Calculated properties

DFT (r2SCAN) predicts that a (110) thin film of intermetallic MgYPt₂ (≈7-Å-thick layer) (remark: doubtful) has a DOS near E_F (about ±0.2 eV) of 0.283 states/eV per atom.

hybrid DFT (HSE06) gives tetragonal strontium palladium silver arsenide SrPdAgAs₂ (P4/nmm) a DOS near E_F (about ±0.2 eV) of 0.235 states/eV per atom.

r²SCAN+rVV10 predicts that hexagonal calcium iridium aluminum silicide Ca₃IrAl₃Si₂ (P6̄2m) (remark: doubtful) has a DOS near E_F (about ±0.2 eV) of 0.656 states/eV per atom.

SCAN+rVV10 predicts that the (110) facet of cubic intermetallic TiMo₃ (Fm3̄m) (8.8 Å thick) has a DOS near E_F (about ±0.2 eV) of 0.934 states/eV per atom.

DFT (PBEsol) gives the (100) facet of tetragonal NbGeAs (P4/nmm) (5.3 Å thick) a DOS near E_F (about ±0.2 eV) of 0.956 states/eV per atom.

HISS gives the (100) surface of SrPt2Zn4 (P42/mnm) (11.5 Å film) a DOS near E_F (about ±0.2 eV) of 0.281 states/eV per atom.

DFT (PBEsol) predicts that the (100) surface of ZrVSe4 (P21) (11.1 Å film) (remark: doubtful: the cells may differ in a second way, such as a distortion that only some of them made, so their differences needn't come from the stated change) has a DOS near E_F (about ±0.2 eV) of 0.476 states/eV per atom, an electron spin polarization in an energy window around E_F of 61.43 % and a highest spin moment of any atom of 0.956 μ_B.

rVV10 predicts that a sheet of Hf3ZrSe6Te2 (Cm) (2 layers) has a DOS near E_F (about ±0.2 eV) of 0.128 states/eV per atom.

DFT (PBEsol) predicts that the (101̄1) facet of rhombohedral intermetallic Mn₃Fe₂Co₂ (R3̄m) (10.5 Å thick) (remark: doubtful) has a DOS near E_F (about ±0.2 eV) of 1.304 states/eV per atom, an electron spin polarization in an energy window around E_F of -7.34 % and a highest spin moment of any atom of 2.846 μ_B.

TM gives the (100) facet of monoclinic intermetallic Pt₄Ag (C2/m) (12.2 Å thick) a DOS near E_F (about ±0.2 eV) of 1.556 states/eV per atom.

DFT (r2SCAN) predicts that a (100) thin film of zirconium niobium carbide ZrNb₂C₂ (approximately 10 Å thick, indexed in the ordered unit cell, with B on the outermost C sites) has a DOS near E_F (about ±0.2 eV) of 0.490 states/eV per atom.

DFT (r2SCAN) gives the (100) facet of tetragonal intermetallic MnCo₄Ni₄ (I4/mmm) (11.1 Å thick) a DOS near E_F (about ±0.2 eV) of 0.925 states/eV per atom, an electron spin polarization in an energy window around E_F of -72.90 % and a highest spin moment of any atom of 3.607 μ_B.

DFT (r2SCAN) predicts that the (112̄0) facet of trigonal intermetallic SrYAu₂Zn₂ (P3̄m1) (6.8 Å thick) (remark: doubtful) has a DOS near E_F (about ±0.2 eV) of 0.833 states/eV per atom.

DFT (r2SCAN) predicts that Mn (P63/mmc) has a DOS near E_F (about ±0.2 eV) of 1.234 states/eV per atom.

r²SCAN+rVV10 predicts that the (110) surface of Ti2WNi (P4/mmm) (8.8 Å film) has a DOS near E_F (about ±0.2 eV) of 1.139 states/eV per atom.

DFT (r2SCAN) predicts that a (010) thin film of intermetallic Ta₅Sn (slab thickness ca. 14 Å, Miller indices {110} referred to the underlying cubic lattice) has a DOS near E_F (about ±0.2 eV) of 0.846 states/eV per atom.

DFT (PBEsol) predicts that rhombohedral intermetallic TiIr₂RhAl₄ (R3̄m) (remark: not the ground state) has a DOS near E_F (about ±0.2 eV) of 0.704 states/eV per atom, an electron spin polarization in an energy window around E_F of 33.98 %, a Voigt–Reuss–Hill shear modulus of 69.75 GPa, a VRH-averaged elastic modulus E of 187.0 GPa, an elastic modulus C11 of 315.3 GPa and an elastic modulus C12 of 160.6 GPa.

r²SCAN+SOC gives tetragonal intermetallic Ta₄In (I4/m) a DOS near E_F (about ±0.2 eV) of 0.589 states/eV per atom.

DFT (PBEsol) predicts that the (112̄0) facet of trigonal PtSbSe (P3m1) (15.5 Å thick) has a DOS near E_F (about ±0.2 eV) of 0.363 states/eV per atom.

hybrid DFT (HSE06) predicts that the (0001) facet of rhombohedral manganese platinum antimonide MnPt₃Sb₈ (R3̄) (11.1 Å thick) (remark: not the ground state) has a DOS near E_F (about ±0.2 eV) of 0.332 states/eV per atom, an electron spin polarization in an energy window around E_F of 10.46 % and a highest spin moment of any atom of 3.886 μ_B.

DFT (r2SCAN) predicts that the (101̄0) facet of hexagonal intermetallic RhIn₂ (P6̄2m) (12.8 Å thick) has a DOS near E_F (about ±0.2 eV) of 0.460 states/eV per atom.

SCAN+rVV10 gives tetragonal neptunium arsenide NpAs₂ (P4/nmm) a DOS near E_F (about ±0.2 eV) of 2.483 states/eV per atom, an electron spin polarization in an energy window around E_F of 89.77 % and a highest spin moment of any atom of 3.265 μ_B. Measurements on it find an ordered moment of 1.45 μB (ZrSiS type, for Np).

r²SCAN+D3(BJ)-ATM gives ZrMo2B4 (Immm) a DOS near E_F (about ±0.2 eV) of 0.341 states/eV per atom.

hybrid DFT (HSE06) gives the (110) facet of tetragonal intermetallic W₂Rh₃Zn (P4/mmm) (3.9 Å thick) a DOS near E_F (about ±0.2 eV) of 0.860 states/eV per atom.

hybrid DFT (HSE06) predicts that MnPt3Cu (Cmcm) (remark: not the ground state) has a DOS near E_F (about ±0.2 eV) of 0.361 states/eV per atom, an electron spin polarization in an energy window around E_F of -10.93 % and a highest spin moment of any atom of 4.322 μ_B.

rev-vdW-DF2 gives the (001) facet of tetragonal intermetallic VMo₂ (I4/mmm) (4.6 Å thick) a DOS near E_F (about ±0.2 eV) of 1.980 states/eV per atom, an electron spin polarization in an energy window around E_F of 11.18 % and a highest spin moment of any atom of 0.359 μ_B.

hybrid DFT (HSE06) predicts that the (100) facet of orthorhombic intermetallic HfAu₄Ga (Cmmm) (7.3 Å thick) has a DOS near E_F (about ±0.2 eV) of 0.398 states/eV per atom.

hybrid DFT (HSE06) predicts that a (001) thin film of iron arsenide FeAs (roughly 9 Å in thickness, outermost As sites occupied by Bi) has a DOS near E_F (about ±0.2 eV) of 0.178 states/eV per atom, an electron spin polarization in an energy window around E_F of 49.36 % and a highest spin moment of any atom of 2.935 μ_B.

v2-sregTM predicts that Ca2Ir2Ni (Immm) has a DOS near E_F (about ±0.2 eV) of 0.524 states/eV per atom.

DFT (r2SCAN) predicts that the (100) facet of tetragonal magnesium lanthanum rhodium silicide MgLaRhSi₂ (I4̄m2) (6.2 Å thick) has a DOS near E_F (about ±0.2 eV) of 0.572 states/eV per atom.

DFT (r2SCAN) gives the (101̄0) facet of hexagonal magnesium copper aluminum germanide Mg₃CuAl₃Ge₂ (P6̄2m) (17.4 Å thick) a DOS near E_F (about ±0.2 eV) of 0.219 states/eV per atom.

MVS predicts that the (100) facet of orthorhombic titanium telluride Ti₅Te (Cmmm) (8.1 Å thick) has a DOS near E_F (about ±0.2 eV) of 1.209 states/eV per atom.